CO on the GaAs(100)-(2×2):As-S dimer surface (coverage 0.78 per nm², intact) was studied in r²SCAN+rVV10 (remark: a bond of the surface opens), where its shortest bond from adsorbate C to surface As equals 1.86 Å and its largest Δd(C-O) on adsorption equals 0.020 Å.